[PBEsol] Σ7 (21-30)[0001] symmetric tilt grain boundary in hcp Ru, uniaxial strain along the GB normal at 0 K with no lateral strain, 54-site bicrystal supercell, shortest dimension 4.3 Å, 12 Å between GBs, E_cut = 450 eV, zero strain at the clean bicrystal length, positive in tension (remark: not fully relaxed): tensile stress at 14.25% strain = 22.8 GPa, tensile stress at 15% strain = 22.2 GPa
[detailed balance with unit sticking on optB88-vdW//rev-vdW-DF2] Al(CH2CHCH2)(CH3)2 on the Al-terminated (100) surface of NiAl (remark: the same calculation in rev-vdW-DF2 missed its lab check on binding energies): log10(k_des/s⁻¹) at 200 °C = -9.7, log10(k_des/s⁻¹) at 300 °C = -4.6, log10(k_des/s⁻¹) at 400 °C = -1.1
[ωB97X-D3(BJ)] saddle point for the gas-phase TiI4 + CH3SH → Ti(CH3S)I3 + HI protonolysis reaction, S = 0 pathway: incipient H–I bond distance = 1.72 Å, Mayer bond order of the incipient H···I bond = 0.69
[rev-vdW-DF2//r2SCAN+rVV10] α-cristobalite SiO2(101) surface with 4.9 single silanols/nm², etch step (*O)3SiF + HF(g) + H2O(g) → (*O)2SiF2 + *OH + H2O(g) (HF breaking the Si-O back bond, with H2O as the proton's relay; biaxially strained by -2%), 1.57 nm² supercell (remark: not checked against measurements; a better way to the gas may need less): desorption energy E_des of the volatile product = 0.66 eV
[r2SCAN on HSE06 geometries] polar orthorhombic HfO2 in Pca2_1, Y-Ta pair (YHf–TaHf), charge -1, spin 1/2, about C1 symmetry, nucleus: O with 1 Ta at 2.05 Å and 2 Hf at 2.12 to 2.15 Å, 2.05 Å from the atom with the most spin (remark: the electron may be partly the host's own; in a test radical the isotropic part was over 25% off the all-electron value): a_iso(¹⁷O) = -0.93 MHz, ¹⁷O anisotropic hfi parameter (A∥ − a)/2 = -3.86 MHz
[HSE06] monoclinic ZrO2 in P21/c, Nb on Zr's site next to Si on Zr's site, in its lowest form at each charge (remark: not checked against measurements): lowest principal value of the defect elastic dipole, q = +1, Fermi energy at the valence-band maximum (expansion positive) = -21.2 eV, intermediate principal value of the elastic dipole tensor (positive = expansive) for charge state +1, Fermi level at the VBM = -4.1 eV, highest principal component of the elastic dipole tensor, P_max (charge state +1, Fermi level at the valence band maximum, positive for expansion of the host) = -0.6 eV
[PBEsol on r2SCAN geometries] Ni2Al3 in P-3m1, Sc dopant on an Al site (ScAl), most stable of the symmetry-inequivalent sites, chemical-potential limits from the pure elements or the onset of spontaneous vacancies, other compounds neglected (remark: not checked against measurements): Sc impurity formation energy in the Ni-rich limit, referenced to bulk Sc = -0.35 eV, Sc impurity formation energy in the Al-rich limit, referenced to bulk Sc = 0.69 eV
[rev-vdW-DF2] RhF2 adsorbed on Al/Rh-terminated RhAl(110) precovered with 5.9 Al(CH3) per nm², 1.01 nm² cell (remark: this method missed its lab check on clean surfaces; the layer rearranges into a higher form than its reference, and a lower one may exist): formation energy E_f with respect to solid rhodium and gaseous HF and H2 = 0.32 eV, change in E_ads with respect to the pristine surface (positive = less strongly bound) = 0.56 eV
[r2SCAN] near-interface oxygen vacancy in a-SiO2/a-InGaZnO4, 0.7 Å from interface 2 on the amorphous InGaZnO4 side (remark: one site in one model; one charge is only metastable; the defect moves or rebonds away from this site; a lower structure may be missing; the same calculation in HSE06 missed its lab check): E_t − E_v (+2/+1), a-InGaZnO4 = 3.81 eV
[LDA] Y-substituted Pbca Hf0.5Zr0.5O2 (antipolar orthorhombic), Y/(all cations) = 12.5%, compensating O vacancy site fraction = 3.12%, film constrained in plane to the (001) net of the polar phase, biaxially strained by -2%, own lowest-energy orientation, alloy modeled by one Hf14Zr14Y4O62 SQS (remark: not checked against measurements): smallest pseudocubic lattice constant = 4.935 Å, b_pc (a_pc ≤ b_pc ≤ c_pc) = 5.091 Å, largest pseudocubic lattice parameter = 5.237 Å
[r2SCAN+rVV10//rev-vdW-DF2] loss of one H atom from adsorbed H2O2 to the Mo(110) surface, leaving OOH* and H*, at a CO precoverage of 12.5 per nm², 1.12 nm² surface supercell (remark: the same calculation in rev-vdW-DF2 missed its lab check on clean surfaces' barriers; the barrier may be far too high, as the path may not begin at the reactant's lowest pose; only an estimate, as no saddle converged; a reactant or product has no intact minimum): transition-state energy relative to the adsorbed reactant = 0.68 eV
[DLPNO-CCSD(T)/CBS//B3LYP-D4 plus ωB97M-V/SMD solvation with no outer waters] aqueous complexation reaction [Rh(H2O)6]3+ + NH3 = [Rh(NH3)(H2O)5]3+ + H2O (remark: the same calculation in ωB97M-V/SMD missed its lab check; the method's mean absolute error on like measurements is 9.5 log units): log10 K_assoc at T = 25 °C = 15.4
[r2SCAN+rVV10//rev-vdW-DF2] Ir(CH2CHCHCH2)Cp adsorbed on Ir(100) (remark: the same calculation in rev-vdW-DF2 missed its lab check): formation energy (against Ir(CH2CHCHCH2)Cp(g)) = -1.89 eV, formation energy E_f with respect to solid iridium and gaseous CH4 and H2 = 10.76 eV
[r2SCAN with semicore states] amorphous In-Ga oxide (In:Ga = 3:1), Ga atom (bonded to 4 O at 1.81 to 1.86 Å) (the highest in coupling of 3 such), defect-free, quenched sample 7 (remark: such values missed their lab check; a learned potential made the glass): ⁷¹Ga quadrupolar coupling constant C_Q = 13.4 MHz
[PBEsol on rescaled r2SCAN geometries] Cu in Fm-3m, pair of substitutional cobalt (replacing copper) and interstitial carbon atoms, cell with 108 lattice sites, defect–defect distance 3.11 Å, 3 bridging host atoms, C 6-fold coordinated to Cu (remark: not checked against measurements): E_bind (> 0 attractive, < 0 repulsive) = -0.010 eV
[r2SCAN with HSE06 band edges + a hydrogenic model with r2SCAN's band mass] Al8SbAs7 in F-43m, Se dopant on an As site (SeAs), ordered alloy, 24g site with 4-fold Al coordination, mean Al distance 2.47 Å, growth regime giving the lowest formation energy, Se and As chemical potentials of -1.68 and -1.25 eV referenced to the elemental phases (remark: not checked against measurements): energy of formation for net charge 0 with the electron chemical potential at the VBM = 0.86 eV
[PBEsol on rescaled r2SCAN geometries] TiSi2 in Fddd, freestanding 0.87-nm-thick (111)-oriented thin film, cell setting a shortest and c longest, 14 layers thick, Si termination top and bottom with the cut 0.28 Å above the next Si layer, ordered adsorbed Cl at 4.4 nm⁻² on the top side only, 300 K, current flowing along [1-10] (remark: not checked against measurements): width-normalized ballistic conductance = 4.53 G₀/nm, area-normalized ballistic conductance = 0.406 ×10¹⁵ S/m², ballistic G/A as a fraction of the bulk value = 0.651, conductivity ratio σ/σ_bulk assuming equal, constant relaxation times = 0.338
[r2SCAN ΔSCF] Ga-Zn-O in the amorphous phase (Ga:Zn at. ratio 1:5), O atom (neighbours Ga at 1.83 Å (which has 4 O), Zn at 1.92 Å (4 O), Zn at 2.03 Å (4 O), Zn at 2.14 Å (3 O); 2.46 Å from the defect) at an O vacancy (charge 0; the missing O was bonded to 1 Ga and 2 Zn; nearest metals Zn at 1.6 Å, Zn at 1.6 Å, Ga at 2.4 Å, Zn at 2.7 Å and Zn at 2.8 Å) (remark: not checked against measurements; a learned potential made the glass): E_B(O 1s) − ⟨E_B(O 1s, defect-free film)⟩ = 0.60 eV
[r2SCAN] In-Ga-O in the amorphous phase (In:Ga at. ratio 1:1), O atom (bonded to 2 In and 2 Ga; 2.72 Å from the defect) at an O vacancy (charge +2; the missing O was bonded to 3 In; nearest metals In at 2.7 Å, In at 2.7 Å, Ga at 2.8 Å, In at 2.9 Å and In at 3.2 Å) (remark: not checked against measurements; a learned potential made the glass; without the cell's charged background, about 0.2 eV higher per unit of positive charge; with the core hole its sign may differ): initial-state O 1s core-level binding energy shift relative to the O average in the defect-free film = 0.23 eV, O 1s binding energy shift without final-state effects, relative to the same atom in the absence of the defect = 0.32 eV
[r2SCAN] cubic ZnSe, Se on the Zn site (SeZn), spin magnetic moments of 0 and 1 μB in charge states 0 and -1, respectively: ΔQ (0/-1) = 8.22 amu^½ Å, max. atomic displacement, 0/-1 = 0.70 Å
[PBEsol] 5-atom Nb nucleus on a Rh(111) substrate, before reaction with the surface (remark: the same calculation in r2SCAN+rVV10 missed its lab check): total energy difference, heaped or upright configuration minus flat-lying configuration = 1.04 eV
[r2SCAN] cubic GaAs, O-As pair (OAs–AsGa), charge +1, C3v symmetry, atom: the defect's O, with 3 Ga as neighbours: maximum eigenvalue of the atom's 3×3 on-site Hessian block (all other atoms frozen) = 9.74 eV/Å², intermediate principal value of the onsite force-constant tensor Φ_ii (all other atoms clamped) = 9.72 eV/Å², on-site force constant along the softest direction (all other atoms fixed) = 3.99 eV/Å²
[LAK on r2SCAN geometries] amorphous InGaZnO_x (In/Ga/Zn molar ratio 2/1/3), In atom (bonded to 5 O; 2.94 Å from the defect) at interstitial H (charge -1; as H on metal; nearest metals In at 1.9 Å, In at 2.5 Å, In at 2.5 Å, Zn at 2.5 Å and Ga at 2.7 Å) (remark: such values missed their lab check, which had only other elements; a learned potential made the glass; usually not the lowest form at this charge): QCC C_Q for In-115 = 396 MHz
[rev-vdW-DF2] elementary step SiBrI3* + * → SiI3* + Br* on Mo5Si3(110) with Si termination: Br-Si bond length in the transition state (breaking bond) = 2.89 Å, ν_imag of the transition state (magnitude, slab frozen) = 54 1/cm, net atomic Bader charges summed over the adsorbate in the transition state = -0.79 e, zero-point energy correction to the forward activation energy = -0.02 eV
[r2SCAN on r2SCAN+rVV10 geometries] pristine tungsten (110) substrate, C atom (in C2H6N; bonded to 3 H and N; one of 2 alike) of the adsorbed product of the step Ta(NMe2)5 → Ta(NMe2)4* + NMe2*, coverage 0.88 × 10¹⁴ cm⁻² (remark: the product may have lower forms): initial-state Bader charge of C (no core hole) = 0.37 e, Bader charge on core-ionised C, counting the hole's positive charge = -0.76 e, Bader electrons gained by the adsorbate upon core-hole creation (overestimates the charge transfer) = 0.61, initial-state C 1s CLS range over like atoms (max − min) = 0.33 eV
[G0W0@ωB97X-D3(BJ)//ωB97X-D3(BJ)] gaseous BCl2(OMe), name: dichloro(methoxy)borane (remark: not checked against measurements): binding energy of occupied level 12 counted down from the HOMO, degenerate levels counted once = 23.7 eV, binding energy of occupied level 13 counted down from the HOMO, degenerate levels counted once = 25.5 eV, binding energy of occupied level 14 counted down from the HOMO, degenerate levels counted once = 26.2 eV, binding energy of occupied level 15 counted down from the HOMO, degenerate levels counted once = 32.8 eV
[transition-state theory on r2SCAN+rVV10] bare ZrN(100), etch step *Zr + *NH2 + HF(g) → *Zr-F + NH3(g) (HF turning NH2 into NH3; once the site has reacted with 2 HF), 1.36 nm² cell (remark: not checked against measurements; the products lie above the transition state): log10(k/s⁻¹) from the adsorbed state at 25 °C = 7.6, log10(k/s⁻¹) from the adsorbed state at 250 °C = 10.2, log10(k/s⁻¹) from the adsorbed state at 600 °C = 11.6
[RPBE//r2SCAN+rVV10] bare 2×2-reconstructed Si(111) containing adatoms and rest atoms, following bromine adsorption to 2.6 × 10¹⁴ cm⁻², reaction HBr(g) → Br(surface) + 1/2 H2(g), surface unit cell of 1.53 nm² (remark: r2SCAN+rVV10 missed its lab check on metals): average reaction energy from zero to this coverage = -1.49 eV
[LAK ΔSCF on r2SCAN geometries] amorphous InGaZnO_x (In/Ga/Zn molar ratio 4/1/1), O atom (neighbours In at 2.09 Å (which has 4 O), In at 2.14 Å (5 O), In at 2.19 Å (5 O), In at 2.29 Å (6 O); 2.28 Å from the defect) at an O vacancy (charge +2; the missing O was bonded to 4 In; nearest metals In at 2.2 Å, In at 2.4 Å, In at 2.5 Å, In at 2.7 Å and In at 3.6 Å) (remark: not checked against measurements; a learned potential made the glass; without the cell's charged background, about 0.2 eV higher per unit of positive charge): E_B(O 1s) − ⟨E_B(O 1s, defect-free film)⟩ = 1.01 eV
[PBEsol on rescaled r2SCAN geometries] NbAl3 in I4/mmm, N_i migration (remark: not checked against measurements): classical energy barrier to three-dimensional migration (no ZPE) = 1.41 eV, 3D diffusion barrier with r2SCAN zero-point correction = 1.39 eV
[HSE06] alpha-Al2O3 in R-3c, Zn on Al's site next to Zr on Al's site, in its lowest form at each charge (remark: not checked against measurements): relaxation volume in charge state -1 with the Fermi level at the valence band maximum = 18.0 Å3, relaxation volume of the defect with charge -1, electron chemical potential at the CBM = 9.8 Å3
[RPBE//r2SCAN+rVV10] CaF2(111), reaction Ca(NMe2)2* → Ca vacancy + Ca(NMe2)2(g) at a top Ca atom (originally bonded to 7 F), 1.52 nm² cell (remark: not checked against measurements; a state may be metastable): etch product desorption energy = 2.69 eV